Calculated properties

We ran ωB97X-D3(BJ) on gaseous CFCl2Br (name: bromodichlorofluoromethane) and found that its Hirshfeld partial charge on carbon is 0.09 e, its Hirshfeld partial charge on fluorine is -0.07 e, its Hirshfeld charge on each Cl atom is -0.01 e and its Hirshfeld partial charge on bromine is 0.00 e. We ran ωB97X-D3(BJ) on gaseous CBr2I⁺ (singlet, cation of: dibromoiodomethyl radical) and found that its Hirshfeld partial charge on carbon is 0.02 e, its Hirshfeld charge on each Br atom is 0.29 e and its Hirshfeld partial charge on iodine is 0.39 e. We ran ωB97X-D3(BJ) on gaseous CI3 (name: triiodomethyl radical) and found that its Hirshfeld partial charge on carbon is -0.18 e, its Hirshfeld charge on each I atom is 0.06 e, its Hirshfeld spin population on the C atom is 0.62 and its per-atom I Hirshfeld spin population is 0.13. When gaseous CH3I (name: iodomethane) is calculated with ωB97X-D3(BJ), the Hirshfeld partial charge on carbon is -0.12 e, the Hirshfeld charge on each H atom is 0.06 e and the Hirshfeld partial charge on iodine is -0.04 e. When gaseous CFClBr2 (name: dibromochlorofluoromethane) is calculated with ωB97X-D3(BJ), the Hirshfeld partial charge on carbon is 0.07 e, the Hirshfeld partial charge on fluorine is -0.07 e, the Hirshfeld partial charge on chlorine is -0.01 e and the Hirshfeld charge on each Br atom is 0.00 e. We ran ωB97X-D3(BJ) on gaseous CHBr⁻ (doublet, anion of: bromomethylene) and found that its Hirshfeld partial charge on carbon is -0.54 e, its Hirshfeld partial charge on hydrogen is -0.06 e, its Hirshfeld partial charge on bromine is -0.40 e, its Hirshfeld spin population on the C atom is 0.84, its Hirshfeld spin population on the H atom is 0.06 and its Hirshfeld spin population on the Br atom is 0.10. When gaseous CCl2Br2 (name: dibromodichloromethane) is calculated with ωB97X-D3(BJ), the Hirshfeld partial charge on carbon is 0.00 e, the Hirshfeld charge on each Cl atom is -0.01 e and the Hirshfeld charge on each Br atom is 0.01 e. When gaseous CFClI (name: chlorofluoroiodomethyl radical) is calculated with ωB97X-D3(BJ), the Hirshfeld partial charge on carbon is 0.00 e, the Hirshfeld partial charge on fluorine is -0.06 e, the Hirshfeld partial charge on chlorine is 0.01 e, the Hirshfeld partial charge on iodine is 0.06 e, the Hirshfeld spin population on the C atom is 0.61 and the Hirshfeld spin population on the F atom is 0.10. We ran ωB97X-D3(BJ) on gaseous CS (name: carbon monosulfide) and found that its Hirshfeld partial charge on carbon is -0.10 e and its Hirshfeld partial charge on sulfur is 0.10 e. When gaseous CI2 (name: diiodomethylene) is calculated with ωB97X-D3(BJ), the Hirshfeld partial charge on carbon is -0.14 e and the Hirshfeld charge on each I atom is 0.07 e. When gaseous CHClI2 (name: chlorodiiodomethane) is calculated with ωB97X-D3(BJ), the Hirshfeld partial charge on carbon is -0.09 e, the Hirshfeld partial charge on hydrogen is 0.07 e, the Hirshfeld partial charge on chlorine is -0.03 e and the Hirshfeld charge on each I atom is 0.02 e. We ran ωB97X-D3(BJ) on gaseous CCl4⁻ (doublet, much stretched, anion of: carbon tetrachloride) and found that its Hirshfeld partial charge on carbon is -0.08 e, its least positive chlorine partial atomic charge (Hirshfeld) is -0.64 e, its maximum Hirshfeld partial charge among the Cl atoms is -0.10 e, its Hirshfeld spin population on the C atom is 0.50, its lowest Hirshfeld spin population among the chlorine atoms is 0.08 and its highest Hirshfeld atomic spin density on any Cl atom is 0.26. We ran ωB97X-D3(BJ) on gaseous CClBr⁻ (doublet, anion of: bromochloromethylene) and found that its Hirshfeld partial charge on carbon is -0.37 e, its Hirshfeld partial charge on chlorine is -0.28 e, its Hirshfeld partial charge on bromine is -0.35 e, its Hirshfeld spin population on the C atom is 0.80, its Hirshfeld spin population on the Cl atom is 0.12 and its Hirshfeld spin population on the Br atom is 0.08. We ran ωB97X-D3(BJ) on gaseous CH2ClBr (name: bromochloromethane) and found that its Hirshfeld partial charge on carbon is -0.05 e, its Hirshfeld charge on each H atom is 0.07 e, its Hirshfeld partial charge on chlorine is -0.05 e and its Hirshfeld partial charge on bromine is -0.04 e.